We ran HSE12 on a neutral vacancy on the gallium sublattice (4-fold site) in BaPtGa3 (#107) (25-atom supercell) and found that its DOS within ~0.4 eV of E_F is 0.394 states/eV per atom.
We ran rVV10 on TiWP2 (P-3m1) and found that its DOS within ~0.4 eV of E_F is 0.473 states/eV per atom.
When Mg4Pd5Cu (#123) is calculated with rev-vdW-DF2, the DOS within ~0.4 eV of E_F is 0.306 states/eV per atom.
We ran HSE06 on AuAl (Cmcm) and found that its DOS within ~0.4 eV of E_F is 0.214 states/eV per atom.
We ran v2-sregTM on a neutral vacancy on the zinc sublattice (next to 2 Ag, 1 La and 11 Zn) in LaAg2Zn10 (#2) (26-atom supercell) (remark: doubtful) and found that its DOS within ~0.4 eV of E_F is 0.393 states/eV per atom.
We ran r2SCAN on a scandium dopant on a hafnium site (3-fold site) in Hf5Co2Sb (#69) (1 out of 20) and found that its DOS within ~0.4 eV of E_F is 0.919 states/eV per atom.
When a neutral vacancy on the iridium sublattice in Ba2IrMnO6 (#225) (40-atom supercell) is calculated with r2SCAN-L (remark: doubtful: the cells may be in different spin or electronic states, so their differences needn't come from the stated change), the DOS within ~0.4 eV of E_F is 0.524 states/eV per atom, the spin polarization ratio near the Fermi energy is 54.64 % and the total magnetic moment per cell is 19.75 μB.
When neutral interstitial copper in CuMn2Ge2 (#51) (30-atom supercell) is calculated with BEEF-vdW, the DOS within ~0.4 eV of E_F is 0.549 states/eV per atom, the spin polarization ratio near the Fermi energy is 0.00 %, the total magnetic moment per cell is 25.56 μB and the largest local magnetic moment (spin contribution) is 2.626 μB.
When Hf5Si3 (#193) is calculated with TASK, the DOS within ~0.4 eV of E_F is 0.405 states/eV per atom.
When VMoPd (#129) is calculated with HSE06, the DOS within ~0.4 eV of E_F is 0.651 states/eV per atom.
We ran AM05 on neutral interstitial germanium in Sn2Ge13Si (#8) (32-atom supercell) and found that its DOS within ~0.4 eV of E_F is 0.137 states/eV per atom.
When NiAgCu3 (#8) is calculated with HSE06, the DOS within ~0.4 eV of E_F is 0.239 states/eV per atom, the spin polarization ratio near the Fermi energy is -6.21 % and the largest local magnetic moment (spin contribution) is 1.116 μB.
We ran PBEsol on neutral interstitial fluorine in Fr2CuF6 (#225) (36-atom supercell) (remark: doubtful: the cells may differ in a second way, such as a distortion that only some of them made, so their differences needn't come from the stated change) and found that its DOS within ~0.4 eV of E_F is 0.365 states/eV per atom.
When a neutral vacancy on the tungsten sublattice (next to 3 C and 3 N) in TiWCN (#143) (36-atom supercell) is calculated with HSE06 (remark: doubtful: the cells may differ in a second way, such as a distortion that only some of them made, so their differences needn't come from the stated change), the DOS within ~0.4 eV of E_F is 0.292 states/eV per atom.
We ran HSE06 on MgYAg6 (C2/m) and found that its DOS within ~0.4 eV of E_F is 0.327 states/eV per atom.
We ran r2SCAN on SrNiCuZn (R3m) and found that its DOS within ~0.4 eV of E_F is 0.475 states/eV per atom.
When Ba2Ag3In4Ga (#115) is calculated with WC, the DOS within ~0.4 eV of E_F is 0.562 states/eV per atom.
When neutral interstitial cobalt in YbCoIn5 (#123) (28-atom supercell) is calculated with PBEsol (remark: doubtful: the average over energy may be far from the value at the Fermi level itself, and can even change the other way), the DOS within ~0.4 eV of E_F is 1.345 states/eV per atom.
We ran WC on Ta3Nb5W6 (#38) and found that its DOS within ~0.4 eV of E_F is 0.826 states/eV per atom.
We ran rVV10 on a chlorine dopant on a sulfur site (site 2 of 6) in NbSn4S6Se4 (#156) (1 out of 24) and found that its DOS within ~0.4 eV of E_F is 0.302 states/eV per atom.
We ran WC on a neutral Pt vacancy in PtIn6 (P4/mmm) (28-atom cell) and found that its DOS within ~0.4 eV of E_F is 0.474 states/eV per atom.
When a copper dopant on a cobalt site (next to 1 Fe, 4 Sb and 3 Sc) in ScFeCo2Sb2 (#31) (1 out of 8) is calculated with PBEsol, the DOS within ~0.4 eV of E_F is 0.474 states/eV per atom, the spin polarization ratio near the Fermi energy is 28.50 %, the total magnetic moment per cell is 14 μB and the largest local magnetic moment (spin contribution) is 2.911 μB.
When a neutral vacancy on the nickel sublattice (site 2 of 4) in TiNi9Sb2 (#123) (48-atom supercell) is calculated with HSE06, the DOS within ~0.4 eV of E_F is 0.394 states/eV per atom.
When Ti2Nb3CN4 (#187) is calculated with v2-sregTM, the DOS within ~0.4 eV of E_F is 0.483 states/eV per atom.